Calculated properties

Within r²SCAN+rVV10, Ba8As3PI4 (space group R-3m) is found to have a formation energy of -1.74 eV/atom.
Within r2SCAN meta-GGA, La2Pt6P3 (space group I4_1/amd) is found to have a formation energy of -1.11 eV/atom.